Computed values

Crystal & Space group & Method & Result \\
\hline
CuPd8Si2 & Immm & r2SCAN & ħω_p 4.20 eV; rms Fermi velocity ⟨v_F²⟩^(1/2) 5.13 ×10⁵ m/s; resistivity–mean free path product (ρλ) 15.9 ×10⁻¹⁶ Ω m²; minimum plasma frequency 3.97 eV; largest principal value of ωp 4.59 eV; resistivity–mean free path product along the best axis 14.4 ×10⁻¹⁶ Ω m² \\
RbLiI2Br6 & P1 & r2SCAN+rVV10 & ħω_p 3.18 eV; rms Fermi velocity ⟨v_F²⟩^(1/2) 11.6 ×10⁵ m/s; resistivity–mean free path product (ρλ) 56.2 ×10⁻¹⁶ Ω m²; minimum plasma frequency 0.02 eV; largest principal value of ωp 5.51 eV; resistivity–mean free path product along the best axis 18.8 ×10⁻¹⁶ Ω m² \\
Zn6Pt3Ba2 & P-62m & r2SCAN & ħω_p 4.59 eV; rms Fermi velocity ⟨v_F²⟩^(1/2) 7.09 ×10⁵ m/s; resistivity–mean free path product (ρλ) 17.5 ×10⁻¹⁶ Ω m²; minimum plasma frequency 4.44 eV; largest principal value of ωp 4.66 eV; resistivity–mean free path product along the best axis 17.2 ×10⁻¹⁶ Ω m² \\
Ni8CoY3 & R-3m & r2SCAN & ħω_p 2.65 eV; rms Fermi velocity ⟨v_F²⟩^(1/2) 2.05 ×10⁵ m/s; resistivity–mean free path product (ρλ) 16.8 ×10⁻¹⁶ Ω m²; minimum plasma frequency 2.27 eV; largest principal value of ωp 2.82 eV; resistivity–mean free path product along the best axis 14.9 ×10⁻¹⁶ Ω m² \\
Mg12Ga6Al & R-3 & r2SCAN & ħω_p 5.31 eV; rms Fermi velocity ⟨v_F²⟩^(1/2) 8.07 ×10⁵ m/s; resistivity–mean free path product (ρλ) 14.9 ×10⁻¹⁶ Ω m²; minimum plasma frequency 5.26 eV; largest principal value of ωp 5.41 eV; resistivity–mean free path product along the best axis 14.2 ×10⁻¹⁶ Ω m² \\
Pt2Pd6Zr & C2/m & r2SCAN & ħω_p 3.56 eV; rms Fermi velocity ⟨v_F²⟩^(1/2) 2.81 ×10⁵ m/s; resistivity–mean free path product (ρλ) 13.5 ×10⁻¹⁶ Ω m²; minimum plasma frequency 3.21 eV; largest principal value of ωp 3.98 eV; resistivity–mean free path product along the best axis 11.4 ×10⁻¹⁶ Ω m² \\
Tl3EuSr2 & P4/mmm & r2SCAN & ħω_p 4.53 eV; rms Fermi velocity ⟨v_F²⟩^(1/2) 6.64 ×10⁵ m/s; resistivity–mean free path product (ρλ) 16.8 ×10⁻¹⁶ Ω m²; minimum plasma frequency 4.35 eV; largest principal value of ωp 4.61 eV; resistivity–mean free path product along the best axis 16.7 ×10⁻¹⁶ Ω m² \\
NiCuTe & F-43m & r2SCAN & ħω_p 5.68 eV; rms Fermi velocity ⟨v_F²⟩^(1/2) 6.34 ×10⁵ m/s; resistivity–mean free path product (ρλ) 9.81 ×10⁻¹⁶ Ω m² \\
AgCa & Pm-3m & r2SCAN & ħω_p 6.60 eV; rms Fermi velocity ⟨v_F²⟩^(1/2) 7.31 ×10⁵ m/s; resistivity–mean free path product (ρλ) 9.24 ×10⁻¹⁶ Ω m² \\
Zn5PdBa2 & Cmcm & r2SCAN & ħω_p 3.05 eV; rms Fermi velocity ⟨v_F²⟩^(1/2) 4.57 ×10⁵ m/s; resistivity–mean free path product (ρλ) 26.7 ×10⁻¹⁶ Ω m²; minimum plasma frequency 2.61 eV; largest principal value of ωp 3.38 eV; resistivity–mean free path product along the best axis 21.9 ×10⁻¹⁶ Ω m² \\
LaIr4In2Ge4 & I-42m & r2SCAN & ħω_p 2.32 eV; rms Fermi velocity ⟨v_F²⟩^(1/2) 3.86 ×10⁵ m/s; resistivity–mean free path product (ρλ) 35.9 ×10⁻¹⁶ Ω m²; minimum plasma frequency 1.43 eV; largest principal value of ωp 2.65 eV; resistivity–mean free path product along the best axis 28.5 ×10⁻¹⁶ Ω m² \\
SnRhAgS3 & Cmcm & r2SCAN & ħω_p 0.85 eV; rms Fermi velocity ⟨v_F²⟩^(1/2) 1.95 ×10⁵ m/s; resistivity–mean free path product (ρλ) 157 ×10⁻¹⁶ Ω m²; minimum plasma frequency 0.73 eV; largest principal value of ωp 0.95 eV; resistivity–mean free path product along the best axis 147 ×10⁻¹⁶ Ω m² \\